Calculated properties

Task: estimate the PBEsol result for La-doped monoclinic HfO2 (P21/c) with 12.5% of the cation sites substituted and charge-compensating vacancies on 3.12% of the O sites, the dopants filling adjacent cation planes one after another, normal to the a axis of the polar phase (σ = 0, Hf28La4O62 supercell).
Answer: average clamped static dielectric constant 20.6, minimum principal static dielectric constant (clamped, constant strain) 16.5, intermediate principal low-frequency dielectric constant at constant strain, ionic plus electronic 21.1 and largest principal static relative permittivity ε^S 24.1